Within r2SCAN, N substituting for O (NO) in B4 zinc oxide (net charge -1 e) is found to have a distance between N and its 4 nearest Zn neighbours of 1.91 Å and a k_stretch(N–Zn) for the 4 nearest Zn atoms of 10.8 eV/Å².